Relaxed structures from a DFT study of interstitial H near the interface of SiO2 on Si0.5Ge0.5(001) strained to Si

They can include metastable forms and reference structures, such as a clean host or a free molecule. Learned potentials proposed many of the starting structures, and made any amorphous part.

A periodic cell (Ge44H7O69Si89, charge -1), relaxed in r2SCAN:
209
Lattice="10.8886 0 0 0 10.8886 0 0.5626 0.159 30.5215" pbc="T T T"
O 2.884 8.132 0.148
O 8.403 2.642 0.241
Si 4.453 4.124 0.607
Si 1.706 7.061 0.58
Si 3.964 9.289 0.626
Si 1.333 1.219 0.685
Si 7.312 1.503 0.729
Si 7.518 7.328 0.748
Si 9.158 9.082 0.737
Si 9.475 3.76 0.807
Si 2.834 5.37 1.844
Ge 5.642 8.202 1.947
Ge 5.753 2.766 2.033
Si 8.333 5.471 1.975
Ge 0.157 8.211 1.959
Si 2.824 10.854 1.988
Si 8.3 10.8 2.11
Ge 0.127 2.617 2.159
Ge 4.23 1.372 3.342
Ge 4.218 6.742 3.301
Si 1.555 4.069 3.377
Ge 9.722 6.773 3.418
Si 1.504 9.538 3.423
Ge 9.638 1.253 3.546
Si 7.041 4.137 3.458
Si 6.895 9.538 3.479
Si 2.888 8.159 4.736
Si 2.902 2.751 4.777
Si 8.338 2.75 4.848
Ge 0.186 5.38 4.838
Ge 5.571 5.411 4.82
Si 8.318 8.176 4.789
Ge 0.157 10.796 4.922
Ge 5.54 10.884 4.86
Ge 1.556 1.374 6.218
Ge 6.969 1.385 6.238
Si 4.202 4.072 6.231
Ge 1.574 6.807 6.207
Ge 6.979 6.811 6.215
Si 4.161 9.5 6.213
Si 9.675 4.058 6.251
Si 9.618 9.476 6.267
Si 2.873 5.414 7.636
Si 8.305 5.399 7.614
Ge 0.153 8.161 7.638
Ge 5.58 8.203 7.629
Si 2.843 10.845 7.623
Si 8.292 10.858 7.638
Ge 0.165 2.735 7.663
Ge 5.59 2.763 7.653
Ge 4.18 1.353 9.013
Ge 9.647 6.763 9.029
Si 1.508 9.525 9.045
Si 6.946 9.545 9.049
Ge 9.631 1.346 9.063
Si 1.546 4.08 9.053
Si 6.983 4.092 9.057
Ge 4.201 6.805 9.058
Si 2.884 2.743 10.444
Si 8.295 8.168 10.393
Ge 5.548 10.889 10.448
Si 8.3 2.753 10.472
Ge 5.598 5.416 10.473
Ge 11.028 5.382 10.455
Si 2.849 8.206 10.453
Ge 11.02 10.842 10.477
Si 9.586 9.484 11.817
Ge 1.552 1.363 11.855
Ge 6.902 1.407 11.878
Si 4.21 4.073 11.869
Si 9.652 4.071 11.885
Ge 1.528 6.784 11.852
Ge 6.996 6.821 11.869
Si 4.158 9.575 11.858
Ge 10.945 8.124 13.217
Ge 5.571 8.25 13.203
Si 8.209 10.81 13.174
Ge 11.06 2.736 13.268
Si 2.895 5.413 13.26
Si 8.328 5.421 13.289
Si 2.852 10.895 13.327
Ge 5.542 2.797 13.381
Ge 9.593 1.256 14.504
Ge 4.248 6.856 14.626
Si 1.44 9.458 14.564
Si 1.573 4.084 14.669
Si 6.999 4.158 14.745
Si 6.896 9.552 14.672
Ge 4.146 1.405 14.84
Ge 9.621 6.789 14.767
Si 10.911 10.73 15.875
Si 8.355 2.666 15.959
Si 2.782 8.174 15.97
Ge 11.106 5.397 16.105
Ge 5.79 5.718 16.125
Si 8.234 8.243 16.082
Ge 5.594 10.892 16.185
Si 2.981 2.994 16.252
O 1.038 0.886 16.622
Si 10.049 3.618 17.25
Si 7.294 1.18 17.421
Si 4.207 4.608 17.368
Si 1.805 6.598 17.411
Si 3.953 9.605 17.366
Si 9.409 9.757 17.37
O 2.25 2.659 17.738
Si 0.752 2.003 17.767
Ge 6.911 7.202 17.777
O 3.046 5.648 17.913
O 8.386 10.938 17.905
H 3.028 10.57 18.024
O 5.005 3.991 18.64
H 9.598 4.026 18.589
O 6.803 2.041 18.711
O 1.098 7.233 18.73
O 9.981 8.972 18.687
Si 5.308 8.576 18.915
O 11.122 1.232 19.086
Si 6.317 3.428 19.396
O 7.534 4.51 19.416
O 9.585 6.431 19.449
Si 10.62 7.692 19.465
Si 7.999 6.062 19.646
O 5.89 9.884 19.727
O 4.744 7.538 20.058
Si 10.871 1.256 20.697
O 5.854 3.128 20.887
O 11 8.166 20.955
O 9.31 1.213 21.128
O 0.674 2.626 21.174
O 7.71 6.418 21.206
Si 5.627 10.448 21.243
O 4.64 0.835 21.292
O 0.681 10.788 21.264
O 3.26 3.023 21.475
Si 4.542 7.708 21.671
Si 4.71 2.388 21.754
O 7.036 10.885 21.828
O 1.57 4.99 21.907
Si 10.899 9.466 21.932
O 3.021 7.285 22.008
O 4.873 9.249 22.043
Si 1.789 3.37 22.065
O 9.337 9.744 22.215
Si 8.555 0.292 22.283
O 5.528 6.757 22.512
Si 7.022 6.162 22.667
Si 2.313 6.086 22.837
O 6.979 4.594 23.036
O 5.18 2.604 23.281
O 0.799 9.162 23.3
O 1.566 2.826 23.563
O 3.468 5.255 23.605
O 8.601 0.959 23.697
O 7.776 6.959 23.854
O 1.323 6.693 23.951
Si 6.265 3.543 24.067
H 2.034 3.207 24.313
Si 0.677 8.076 24.485
O 10.037 7.787 24.836
O 7.29 2.656 24.86
O 5.42 4.466 25.12
Si 3.962 5.126 25.129
Si 8.618 7.162 25.224
Si 8.058 1.227 25.316
O 7.272 10.569 25.32
O 9.675 1.441 25.79
O 2.844 4.166 25.814
O 3.996 6.568 25.837
O 1.429 8.616 25.793
O 8.82 5.718 25.953
O 5.431 8.77 26.206
O 7.917 8.174 26.273
Si 6.908 9.451 26.396
H 2.886 10.584 26.434
H 7.596 1.44 26.75
O 0.885 2.684 26.721
Si 4.555 7.62 26.928
Si 2.194 9.409 26.972
Si 10.259 2.184 27.062
Si 2.147 3.561 27.136
Si 9.053 5.117 27.437
O 9.445 3.549 27.467
O 3.28 8.362 27.611
O 3.216 2.603 27.866
O 5.417 4.083 27.919
O 6.933 10.05 27.924
O 5.432 6.767 28.008
O 1.765 4.787 28.119
O 10.27 5.979 28.133
O 1.132 9.897 28.096
O 10.387 1.145 28.331
O 5.409 1.375 28.284
O 7.696 5.348 28.297
Si 4.669 2.776 28.526
Si 6.112 5.407 28.565
Si 6.232 0.162 28.967
Si 0.649 5.512 29.027
Si 11.039 10.747 29.056
O 9.929 9.731 29.691
O 1.412 6.725 29.789
H 7.774 7.262 29.841
O 5.169 10.17 29.841
O 7.313 0.852 29.959
O 4.499 3.102 30.114
O 10.962 4.453 30.104
H 2.486 2.278 30.219
O 5.846 5.348 30.183
O 0.953 0.326 30.387

A periodic cell (Ge44H7O69Si89, net moment 1 μB), relaxed in r2SCAN:
209
Lattice="10.8886 0 0 0 10.8886 0 0.5626 0.159 30.5215" pbc="T T T"
Si 7.007 2.15 0.101
O 8.567 2.606 0.24
O 2.874 8.152 0.155
Si 1.675 7.107 0.589
Si 3.959 9.297 0.648
Si 1.321 1.21 0.708
Si 4.365 4.188 0.656
Si 9.08 9.133 0.743
Si 7.497 7.333 0.761
Si 9.545 3.781 0.856
Si 2.768 5.415 1.901
Ge 5.748 2.794 2.028
Si 8.342 5.481 1.983
Ge 5.629 8.198 1.97
Ge 0.104 8.26 1.962
Si 2.824 10.857 2
Ge 0.147 2.605 2.208
Si 8.21 10.793 2.16
Ge 4.255 1.355 3.338
Ge 4.202 6.752 3.328
Si 1.556 4.06 3.426
Ge 9.728 6.777 3.432
Si 1.492 9.544 3.431
Ge 9.592 1.248 3.531
Si 7.046 4.147 3.456
Si 6.897 9.493 3.528
Si 2.93 2.738 4.791
Ge 5.568 5.408 4.827
Si 8.321 8.14 4.831
Si 2.877 8.168 4.758
Si 8.331 2.75 4.857
Ge 0.181 5.377 4.862
Ge 0.135 10.798 4.921
Ge 5.546 10.868 4.879
Ge 1.56 1.361 6.216
Ge 6.973 1.376 6.25
Si 4.217 4.061 6.246
Ge 1.576 6.8 6.225
Ge 6.98 6.781 6.246
Si 4.16 9.497 6.232
Si 9.672 4.048 6.267
Si 9.622 9.465 6.281
Si 2.884 5.404 7.646
Si 8.309 5.375 7.642
Ge 5.585 8.191 7.639
Si 2.842 10.836 7.637
Si 8.3 10.849 7.65
Ge 0.178 2.724 7.666
Ge 5.601 2.751 7.67
Ge 0.161 8.152 7.655
Ge 4.188 1.341 9.023
Ge 9.657 6.749 9.041
Ge 9.649 1.331 9.069
Si 1.559 4.065 9.059
Si 6.996 4.068 9.081
Ge 4.214 6.79 9.069
Si 1.52 9.511 9.061
Si 6.957 9.531 9.058
Si 8.308 8.154 10.403
Si 2.897 2.73 10.455
Si 8.321 2.732 10.486
Ge 5.614 5.401 10.483
Ge 11.045 5.367 10.461
Si 2.866 8.191 10.462
Ge 11.034 10.827 10.488
Ge 5.561 10.874 10.455
Si 9.605 9.464 11.827
Ge 1.571 1.343 11.864
Ge 6.924 1.383 11.885
Si 4.231 4.056 11.878
Si 9.676 4.05 11.894
Ge 1.55 6.763 11.855
Ge 7.017 6.801 11.879
Si 4.181 9.555 11.867
Ge 10.969 8.101 13.219
Ge 5.597 8.231 13.211
Si 8.228 10.787 13.185
Ge 11.082 2.713 13.276
Si 2.92 5.398 13.265
Si 8.353 5.401 13.295
Si 2.876 10.874 13.332
Ge 5.573 2.779 13.383
Ge 9.613 1.232 14.511
Ge 4.279 6.836 14.635
Si 1.469 9.428 14.564
Si 1.603 4.062 14.665
Si 6.925 9.524 14.685
Ge 4.184 1.381 14.834
Si 7.031 4.135 14.752
Ge 9.653 6.764 14.771
Si 10.945 10.707 15.869
Si 8.385 2.644 15.974
Si 2.814 8.154 15.977
Ge 11.14 5.372 16.104
Ge 5.829 5.698 16.132
Si 8.279 8.222 16.092
Si 3.036 2.982 16.229
Ge 5.627 10.873 16.191
O 1.094 0.876 16.572
Si 10.091 3.592 17.256
Si 7.328 1.152 17.432
Si 4.247 4.587 17.369
Si 1.843 6.566 17.405
Si 3.988 9.587 17.372
Si 9.453 9.739 17.38
Si 0.818 1.986 17.721
O 2.312 2.637 17.719
Ge 6.958 7.171 17.787
O 3.082 5.62 17.92
O 8.425 10.914 17.925
H 3.071 10.539 18.06
H 9.663 3.98 18.611
O 6.827 1.994 18.738
O 5.031 3.958 18.65
O 1.131 7.195 18.728
O 10.014 8.947 18.707
Si 5.354 8.543 18.903
O 11.236 1.18 19.044
Si 6.342 3.391 19.399
O 7.565 4.465 19.433
O 9.617 6.399 19.478
Si 10.657 7.655 19.457
Si 8.033 6.017 19.663
O 5.953 9.84 19.742
O 4.777 7.515 20.055
Si 10.947 1.223 20.63
O 5.875 3.094 20.902
O 9.356 1.167 20.991
O 11.065 8.124 20.951
O 0.693 2.598 21.162
Si 5.661 10.4 21.241
O 4.667 0.78 21.306
O 7.766 6.324 21.25
O 0.727 10.767 21.259
O 3.28 2.969 21.512
Si 4.585 7.659 21.662
Si 4.734 2.337 21.752
O 1.606 4.964 21.905
Si 10.957 9.43 21.901
O 7.062 10.89 21.856
O 3.058 7.265 22.015
Si 8.619 0.25 22.12
Si 1.801 3.344 22.063
O 4.96 9.188 22.07
O 9.377 9.708 22.153
O 5.542 6.659 22.488
Si 7.039 6.096 22.688
Si 2.346 6.065 22.833
O 7.017 4.534 23.137
O 5.218 2.527 23.289
O 0.811 9.153 23.3
O 8.768 0.976 23.549
O 1.538 2.816 23.564
O 3.491 5.231 23.619
O 1.358 6.678 23.948
O 7.729 6.941 23.886
Si 6.227 3.497 24.111
H 2.002 3.216 24.308
Si 0.683 8.049 24.47
O 10.035 7.737 24.766
Si 8.117 1.206 25.002
O 7.223 2.555 24.963
O 5.376 4.381 25.171
Si 3.941 5.11 25.157
Si 8.604 7.201 25.221
O 7.22 10.789 25.405
O 2.785 4.17 25.808
O 4.03 6.568 25.834
O 1.369 8.6 25.807
O 9.34 1.442 26.033
O 8.762 5.802 26.041
O 7.965 8.348 26.18
O 5.445 8.821 26.167
Si 6.889 9.542 26.397
H 2.799 10.616 26.357
O 0.778 2.691 26.676
Si 4.551 7.671 26.903
Si 2.146 9.442 26.946
Si 2.065 3.561 27.12
Si 10.177 2.235 27.159
O 9.371 3.604 27.528
Si 8.985 5.187 27.524
O 3.276 8.428 27.556
O 3.142 2.616 27.866
O 5.275 4.18 27.936
O 6.906 10.164 27.898
O 5.427 6.86 28.007
O 1.661 4.807 28.058
O 1.098 9.946 28.076
O 10.198 6.019 28.239
O 5.405 1.466 28.337
O 7.606 5.381 28.339
O 10.369 1.183 28.383
Si 4.583 2.844 28.564
Si 6.018 5.473 28.607
Si 6.191 0.203 29.008
Si 0.636 5.552 29.056
Si 11.019 10.756 29.09
H 7.047 3.199 29.567
O 9.897 9.74 29.684
O 1.447 6.766 29.752
O 5.139 10.18 29.834
H 7.742 7.264 29.856
O 7.336 0.809 29.993
O 4.387 3.18 30.141
H 2.436 2.251 30.206
O 11.047 4.492 30.166
O 5.718 5.436 30.21
O 0.94 0.303 30.416

A periodic cell (Ge44H7O69Si89, charge +1), relaxed in r2SCAN:
209
Lattice="10.8886 0 0 0 10.8886 0 0.5626 0.159 30.5215" pbc="T T T"
O 2.873 8.165 0.103
O 8.405 2.64 0.215
O 0.158 0.094 0.31
Si 1.709 7.098 0.571
Si 3.936 9.313 0.626
Si 6.692 6.497 0.699
Si 9.906 9.88 0.67
Si 1.309 1.152 0.781
Si 7.324 1.522 0.758
Si 9.444 3.761 0.831
Si 4.428 4.2 0.754
Si 2.822 5.466 1.913
Ge 0.158 8.215 1.948
Ge 5.547 8.148 1.951
Si 2.832 10.827 2.048
Ge 0.178 2.695 2.146
Ge 5.736 2.741 2.058
Si 8.202 5.32 2.058
Si 8.356 10.866 2.12
Ge 9.622 6.805 3.328
Ge 4.216 1.354 3.376
Si 1.563 4.107 3.408
Ge 4.17 6.784 3.417
Si 6.965 9.475 3.386
Si 1.503 9.5 3.469
Ge 9.678 1.323 3.563
Si 6.985 4.047 3.581
Si 2.895 2.754 4.801
Ge 0.126 5.418 4.786
Si 2.852 8.168 4.835
Si 8.311 8.166 4.794
Ge 5.582 10.827 4.798
Si 8.343 2.716 4.926
Ge 5.544 5.408 4.872
Ge 0.155 10.804 4.921
Ge 1.558 1.366 6.23
Ge 1.516 6.787 6.231
Ge 6.981 6.805 6.232
Si 4.192 9.508 6.226
Ge 6.968 1.316 6.251
Si 4.186 4.058 6.267
Si 9.679 4.078 6.261
Si 9.62 9.474 6.264
Si 2.842 5.396 7.649
Si 8.313 5.401 7.63
Ge 5.587 8.196 7.644
Si 2.866 10.851 7.628
Ge 0.17 2.737 7.662
Ge 5.594 2.73 7.65
Ge 11.025 8.162 7.657
Si 8.294 10.823 7.66
Ge 4.187 1.346 9.032
Si 6.99 4.071 9.049
Si 1.523 9.52 9.038
Ge 9.637 1.337 9.056
Si 1.544 4.061 9.074
Ge 4.194 6.791 9.05
Ge 9.645 6.76 9.05
Si 6.953 9.521 9.074
Si 2.856 8.197 10.448
Si 8.297 8.151 10.417
Si 2.89 2.73 10.46
Si 8.309 2.739 10.468
Ge 5.6 5.397 10.457
Ge 11.031 5.371 10.462
Ge 11.033 10.835 10.467
Ge 5.557 10.876 10.457
Ge 1.543 6.771 11.843
Si 9.603 9.474 11.816
Ge 1.561 1.343 11.859
Ge 6.919 1.393 11.875
Si 4.226 4.06 11.869
Si 9.661 4.051 11.886
Ge 6.998 6.792 11.872
Si 4.17 9.556 11.858
Ge 10.961 8.106 13.206
Ge 5.584 8.229 13.2
Si 8.224 10.796 13.172
Ge 11.068 2.715 13.266
Si 2.914 5.405 13.25
Si 8.338 5.398 13.288
Si 2.866 10.873 13.323
Ge 5.568 2.784 13.373
Ge 9.6 1.239 14.506
Si 1.594 4.069 14.645
Ge 4.267 6.839 14.625
Si 1.457 9.43 14.552
Si 7.021 4.136 14.748
Si 6.917 9.528 14.666
Ge 4.177 1.382 14.817
Ge 9.642 6.768 14.754
Si 10.938 10.713 15.856
Si 8.374 2.648 15.973
Si 2.799 8.155 15.962
Ge 11.131 5.376 16.085
Ge 5.82 5.704 16.118
Si 8.272 8.23 16.073
Si 3.033 2.99 16.202
Ge 5.618 10.873 16.175
O 1.094 0.885 16.543
Si 10.088 3.598 17.241
Si 7.316 1.151 17.425
Si 4.238 4.591 17.351
Si 1.832 6.568 17.392
Si 3.972 9.589 17.35
Si 9.446 9.744 17.368
Si 0.82 1.994 17.694
O 2.313 2.646 17.692
Ge 6.95 7.177 17.765
O 3.072 5.621 17.903
O 8.415 10.915 17.913
H 3.058 10.543 18.04
O 5.02 3.953 18.628
H 9.677 3.987 18.602
O 6.809 1.987 18.733
O 1.119 7.193 18.714
O 10.006 8.949 18.691
Si 5.338 8.542 18.876
O 0.357 1.188 19.017
Si 6.335 3.395 19.377
O 7.562 4.463 19.387
Si 10.647 7.657 19.443
O 9.604 6.403 19.466
Si 8.021 6.015 19.633
O 5.933 9.848 19.701
O 4.769 7.521 20.039
Si 10.945 1.235 20.6
O 9.349 1.175 20.937
O 5.875 3.129 20.889
O 11.055 8.131 20.936
O 0.685 2.608 21.145
O 7.732 6.305 21.219
Si 5.641 10.422 21.192
O 0.719 10.779 21.233
O 4.658 0.811 21.252
O 3.273 2.993 21.492
Si 4.569 7.69 21.643
Si 4.727 2.359 21.72
O 7.047 10.898 21.801
O 1.608 4.976 21.895
Si 10.945 9.445 21.873
Si 1.793 3.355 22.042
O 3.045 7.289 22.001
O 4.928 9.225 22.032
Si 8.602 0.263 22.061
O 9.364 9.725 22.123
O 5.535 6.716 22.492
Si 7.024 6.125 22.667
Si 2.333 6.089 22.816
O 6.966 4.58 23.17
O 5.203 2.532 23.263
O 0.795 9.179 23.277
O 8.731 1.007 23.483
O 1.535 2.832 23.549
O 3.487 5.29 23.632
O 7.771 6.987 23.823
O 1.315 6.69 23.913
Si 6.19 3.502 24.105
H 1.967 3.264 24.291
Si 0.691 8.079 24.447
O 10.048 7.817 24.827
Si 8.12 1.237 24.945
O 7.199 2.565 24.948
O 5.316 4.322 25.204
Si 3.929 5.137 25.163
Si 8.605 7.24 25.179
O 7.258 10.809 25.402
O 1.464 8.608 25.748
O 2.719 4.282 25.833
O 9.382 1.518 25.914
O 4.127 6.566 25.882
O 8.751 5.816 25.968
O 7.91 8.332 26.167
O 5.435 8.878 26.217
Si 6.897 9.579 26.397
H 2.892 10.597 26.404
O 0.826 2.673 26.694
Si 4.587 7.694 26.939
Si 2.194 9.422 26.936
Si 10.191 2.246 27.096
Si 2.085 3.574 27.134
H 9.654 9.829 27.188
Si 9.079 5.222 27.431
O 9.422 3.637 27.47
O 3.286 8.39 27.595
O 3.254 2.683 27.807
O 6.916 10.222 27.898
O 5.436 4.235 28.04
O 10.315 6.076 28.07
O 5.489 6.913 28.084
O 1.118 9.908 28.051
O 1.688 4.716 28.194
O 10.31 1.129 28.277
O 7.748 5.453 28.342
Si 10.457 10.373 28.28
O 5.456 1.55 28.415
Si 4.635 2.919 28.585
Si 6.177 5.55 28.588
Si 6.204 0.242 29.028
Si 0.622 5.565 29.045
O 9.907 9.716 29.681
O 1.454 6.747 29.764
O 5.138 10.216 29.837
O 7.337 0.838 30.004
H 7.905 7.267 30.04
H 2.403 1.893 30.058
O 4.372 3.369 30.133
O 10.812 4.606 30.127
O 6.059 5.534 30.328

A periodic cell (Ge44H7O69Si89, charge +1), relaxed in r2SCAN:
209
Lattice="10.8886 0 0 0 10.8886 0 0.5626 0.159 30.5215" pbc="T T T"
O 2.859 8.075 0.099
O 8.331 2.645 0.195
O 8.626 8.436 0.319
Si 4.292 4.112 0.637
Si 1.683 7.03 0.595
Si 7.438 7.281 0.602
Si 3.916 9.24 0.61
Si 1.007 0.85 0.656
Si 7.242 1.536 0.746
Si 9.425 3.742 0.765
Si 9.612 9.499 1.082
Si 2.782 5.381 1.903
Si 8.294 5.471 1.913
Ge 5.643 8.199 1.902
Ge 5.657 2.766 2.011
Si 2.706 10.733 1.97
Ge 0.084 2.555 2.067
Si 8.253 0.055 2.245
Ge 0.29 8.152 2.156
Ge 4.139 1.337 3.292
Ge 4.221 6.757 3.31
Si 1.513 4.011 3.354
Si 6.997 4.14 3.421
Ge 9.653 6.742 3.419
Si 6.876 9.511 3.472
Ge 9.649 1.331 3.638
Si 1.564 9.502 3.587
Si 2.866 2.721 4.774
Ge 0.138 5.334 4.815
Ge 5.562 5.408 4.818
Si 2.95 8.13 4.834
Si 8.293 8.166 4.803
Ge 5.489 10.862 4.824
Si 8.305 2.808 4.876
Ge 0.144 10.801 4.971
Ge 6.938 1.372 6.207
Si 4.188 4.053 6.213
Ge 1.554 6.756 6.199
Ge 6.965 6.799 6.231
Ge 1.552 1.37 6.256
Si 9.652 4.071 6.293
Si 4.19 9.498 6.273
Si 9.601 9.46 6.281
Ge 5.581 2.752 7.643
Si 2.864 5.384 7.635
Si 8.299 5.412 7.646
Ge 0.153 8.139 7.634
Si 8.271 10.853 7.63
Ge 0.154 2.733 7.683
Ge 5.601 8.195 7.668
Si 2.849 10.843 7.652
Ge 4.187 1.353 9.03
Si 1.509 9.508 9.047
Ge 9.62 1.333 9.063
Si 1.548 4.067 9.069
Si 6.977 4.08 9.058
Ge 4.194 6.787 9.055
Ge 9.652 6.765 9.05
Si 6.961 9.543 9.073
Si 8.312 8.171 10.414
Si 2.891 2.737 10.459
Si 8.302 2.747 10.473
Ge 5.599 5.406 10.473
Ge 11.038 5.378 10.465
Si 2.855 8.195 10.454
Ge 11.02 10.83 10.473
Ge 5.558 10.887 10.46
Si 9.604 9.48 11.835
Ge 1.56 1.348 11.855
Ge 6.916 1.402 11.885
Si 4.223 4.068 11.879
Si 9.663 4.059 11.887
Ge 1.543 6.776 11.856
Ge 7.006 6.809 11.869
Si 4.171 9.562 11.859
Ge 10.967 8.116 13.222
Ge 5.592 8.244 13.205
Si 8.224 10.808 13.182
Ge 11.074 2.725 13.268
Si 2.916 5.413 13.264
Si 8.345 5.415 13.289
Si 2.868 10.884 13.325
Ge 5.568 2.796 13.383
Ge 9.608 1.25 14.509
Ge 4.277 6.851 14.631
Si 1.466 9.443 14.565
Si 1.597 4.077 14.66
Si 6.92 9.543 14.678
Ge 4.177 1.395 14.826
Si 7.026 4.153 14.752
Ge 9.646 6.778 14.766
Si 10.944 10.727 15.866
Si 8.386 2.665 15.971
Si 2.816 8.172 15.973
Ge 11.136 5.389 16.099
Ge 5.827 5.72 16.131
Si 8.279 8.246 16.083
Si 3.034 2.999 16.223
Ge 5.625 10.894 16.184
O 1.092 0.901 16.561
Si 10.09 3.612 17.255
Si 7.327 1.176 17.429
Si 4.246 4.604 17.367
Si 1.844 6.585 17.399
Si 3.982 9.613 17.365
Si 9.452 9.762 17.377
Si 0.818 2.005 17.718
O 2.312 2.656 17.713
Ge 6.955 7.205 17.778
O 3.079 5.635 17.914
O 8.421 10.934 17.919
H 3.06 10.567 18.043
O 5.032 3.978 18.648
H 9.66 4.001 18.61
O 6.835 2.025 18.734
O 1.135 7.221 18.718
O 10.016 8.974 18.703
Si 5.353 8.584 18.898
O 11.237 1.195 19.038
Si 6.352 3.424 19.392
O 7.569 4.504 19.419
O 9.623 6.426 19.465
Si 10.663 7.682 19.45
Si 8.037 6.055 19.647
O 5.947 9.883 19.736
O 4.779 7.554 20.049
Si 10.963 1.248 20.627
O 5.902 3.138 20.902
O 11.075 8.149 20.945
O 9.373 1.198 21.002
O 0.719 2.626 21.143
O 7.767 6.38 21.232
Si 5.666 10.442 21.238
O 4.684 0.831 21.318
O 0.741 10.793 21.26
O 3.305 3.027 21.511
Si 4.586 7.703 21.655
Si 4.756 2.389 21.753
O 1.601 4.996 21.924
Si 10.969 9.453 21.894
O 7.074 10.914 21.853
O 3.061 7.299 22.011
Si 8.631 0.272 22.117
Si 1.817 3.374 22.052
O 4.954 9.233 22.064
O 9.39 9.731 22.153
O 5.546 6.71 22.485
Si 7.051 6.166 22.672
Si 2.364 6.096 22.834
O 7.05 4.608 23.141
O 5.249 2.59 23.29
O 0.818 9.174 23.299
O 1.557 2.822 23.547
O 8.776 0.984 23.559
O 3.52 5.253 23.598
O 7.737 7.039 23.859
O 1.412 6.717 23.983
Si 6.263 3.561 24.102
H 2.03 3.214 24.287
Si 0.704 8.081 24.474
O 10.066 7.737 24.788
Si 8.106 1.24 24.993
O 7.269 2.622 24.952
Si 3.973 5.147 25.131
O 5.415 4.435 25.178
Si 8.598 7.279 25.203
O 7.162 10.861 25.406
O 2.828 4.215 25.805
O 4.043 6.608 25.806
O 1.355 8.677 25.822
O 8.67 5.885 26.042
O 9.32 1.42 26.063
O 8.005 8.457 26.162
O 5.47 8.821 26.186
H 2.928 10.619 26.272
Si 6.882 9.602 26.392
O 0.741 2.8 26.507
Si 4.569 7.669 26.901
Si 2.235 9.49 26.898
Si 10.181 2.331 27.069
Si 2.016 3.626 27.058
O 9.358 3.669 27.438
Si 8.918 5.229 27.493
O 3.299 8.441 27.551
O 3 2.619 27.858
O 6.876 10.225 27.899
O 5.176 4.13 27.964
O 1.578 4.862 28.001
O 5.396 6.819 28.017
O 1.276 10.098 28.083
O 10.106 6.074 28.247
O 7.537 5.28 28.324
O 10.522 1.376 28.362
O 5.29 1.47 28.372
Si 4.429 2.821 28.58
Si 5.958 5.412 28.596
H 9.689 9.872 28.59
Si 10.854 10.735 28.756
Si 6.117 0.227 29.013
Si 0.541 5.545 29.032
H 2.023 1.459 29.849
O 1.337 6.717 29.825
H 7.569 7.144 29.755
O 5.077 10.168 29.817
O 7.252 0.842 29.989
O 10.919 4.402 30.048
O 4.163 3.148 30.155
O 5.692 5.334 30.205
O 11.14 10.734 30.472
